Y₂Sc₂AlInN₆ (P2/m) | MACE-MPA-0 (machine-learned potential) (remark: doubtful: the cell and its end members may not have kept one structure) | energy of mixing from YScInN3 and YScAlN3 in the P2/m structure: 38.95 meV/atom